Within r²SCAN, B4 Ge1 Sc1 V2 (P3m1, trigonal) is found to have a maximum atomic magnetic moment μ_max of 0.32 μB, a μ0M of 0.00 T, a modulus of the electron spin polarization P(EF) of 0.0 % and a lowest energy among non-FM spin configurations, referenced to FM of -2 meV per magnetic atom.
TlMnCl3 (R-3c) was studied in r2SCAN+U, where its density ρ equals 4.80 g/cm³ and its decomposition energy (negative if stable) equals 11 meV per atom. In the lab, TlMnCl3 (phase not stated) shows a density of 4.74 g/cm³ (297 K, immersion in n-dodecane).
the potassium sodium manganese phosphide KNaMn2P2 (P4/nmm, tetragonal) was studied in r²SCAN, where its heat of formation equals -0.70 eV/atom.
half-Heusler TaCoSn (F-43m) was studied in GGA-PBE, where its cell volume per atom equals 17.7 A^3/atom.
Within r2SCAN+U, the barium iron oxide BaFeO3 (C2/c, monoclinic) is found to have a density ρ of 5.92 g/cm³ and a decomposition energy (negative if stable) of 80 meV per atom. In experiments on BaFeO3 (perovskite type), the density is 6.303 g/cm³ (X-ray cell volume).
Cs2TeSe4 (Cmcm) was studied in G0W0@r2SCAN (with r2SCAN's spin-orbit coupling added), where its computed minimum direct band gap (G0W0+SOC) equals 2.03 eV and its computed offset of the smallest direct gap above the band gap in G0W0 with SOC equals 0.05 eV.
the cobalt gallium germanide Co4Ga4Ge (R-3m, rhombohedral) was studied in r²SCAN, where its cell volume per atom equals 12.5 A^3/atom.
the sodium iron bismuth arsenide Na8Fe2Bi7As2 (I4/mmm, tetragonal) was studied in r²SCAN, where its heat of formation equals -0.34 eV/atom.
the lanthanum iridium silicide La2IrSi (Pmn21, orthorhombic) was studied in GGA-PBE, where its heat of formation equals -0.73 eV/atom.
Within r²SCAN, the tantalum molybdenum nitride Ta3Mo2N2 (I4/mmm, tetragonal) is found to have a net spin moment of 0.00 μB/atom.
Within r²SCAN, WIrSi (Pnma) is found to have a cell volume per atom of 14.1 A^3/atom.
Within HSE, matlockite-type BiOI is found to have a computed direct gap Eg^dir of 2.61 eV. Measurements on it find a smallest direct gap of 1.94 eV (298 K, optical absorption).
Within GGA-PBE, NaOH (Cmc21) is found to have a computed direct gap Eg^dir of 3.51 eV.
the platinum tin sulfide PtSnS (Pca21, orthorhombic) was studied in GGA-PBE, where its computed direct gap Eg^dir equals 0.71 eV.
the cerium mercury fluoride CeHgF6 (P21/m, monoclinic) (nonmagnetic calculation) was studied in r²SCAN, where its cell volume per atom equals 13.1 A^3/atom.
Within r²SCAN, Ti2Ni3Be intermetallic (P63/mmc, hexagonal) is found to have a net spin moment of 0.27 μB/atom.
Cr2CoIr2B4 (Cmmm) was studied in r²SCAN, where its density ρ equals 11.10 g/cm³, its E_coh equals 5.85 eV/atom and its DOS(EF) equals 0.425 per eV per atom.
the potassium titanium telluride KTiTe (P4/nmm, tetragonal) was studied in r2SCAN+rVV10, where its density ρ equals 3.51 g/cm³, its decomposition energy (negative if stable) equals 207 meV per atom and its E_coh equals 3.47 eV/atom.
Within BEEF-vdW, the lanthanum platinum phosphide LaPtP (P63/mmc, hexagonal) (compare: elements) is found to have a formation energy calculated with the BEEF-vdW functional of -1.382 eV/atom and a Bayesian error estimate for the energy of formation (BEEF-vdW) of 0.121 eV/atom.
Within r²SCAN, NaBa2PuO6 (Fm-3m) is found to have a net spin moment of 0.00 μB/atom.
Within r2SCAN+rVV10, TlSbS2 (R-3m) is found to have a computed direct gap Eg^dir of 0.23 eV. In experiments on TlSbS2 (P-1), the smallest direct gap is 1.69 eV (300 K, reflectivity).
Cs2CaSnBr6 (Fm-3m) was studied in an optimally tuned hybrid (PBE-based, with a spin-orbit correction), where its computed smallest vertical gap minus fundamental gap at the optimally tuned hybrid level equals 0.00 eV.
the lutetium chromium fluoride LuCrF5 (P4/m, tetragonal) was studied in r2SCAN+U, where its maximum atomic magnetic moment μ_max equals 2.98 μB, its μ0M equals 0.00 T and its lowest energy among non-FM spin configurations, referenced to FM equals -10 meV per magnetic atom.
Within r²SCAN, MgPtCuIn intermetallic (F-43m, cubic) is found to have a heat of formation of -0.46 eV/atom.